Simulation summary

RPBE//rev-vdW-DF2 gives the reaction CH3NC(CH3)NC* + O* → CH2NC(CH3)NC* + OH* on Ru(0001) an activation barrier from reactants adsorbed at infinite separation of 1.47 eV.